Computed values

We ran r2SCAN+rVV10 on YAgBi2 (space group P4/nmm) and found that its magnetization M is 0.00 μB per atom.

When CuAl (space group P213) is calculated with DFT (r2SCAN), the magnetization M is 0.00 μB per atom.

We ran DFT (r2SCAN) on Lu2Os (space group I4/mmm) and found that its magnetization M is 0.00 μB per atom.

We ran r2SCAN+rVV10 on KI (space group Cmcm) and found that its magnetization M is 0.00 μB per atom.

We ran hybrid DFT (HSE06) on RbInP2S6 (space group P312) and found that its magnetization M is 0.00 μB per atom.

When Ac2Se (space group P4/nmm) is calculated with DFT (PBE), the magnetization M is 0.00 μB per atom.

When Ti3GaB2 (space group R3m) is calculated with DFT (r2SCAN), the magnetization M is 0.00 μB per atom.

We ran DFT-LDA on Y2Pt (space group Pnma) and found that its magnetization M is 0.00 μB per atom.

We ran DFT (r2SCAN) on ReBeB2 (space group P-6m2) and found that its magnetization M is 0.00 μB per atom.

When ScZnGa (space group P63mc) is calculated with r2SCAN+rVV10, the magnetization M is 0.00 μB per atom.

We ran DFT (PBEsol) on BaSr (space group P-6m2) and found that its magnetization M is 0.00 μB per atom.

When BaAu2Se2 (space group I41/amd) is calculated with DFT (r2SCAN), the magnetization M is 0.00 μB per atom.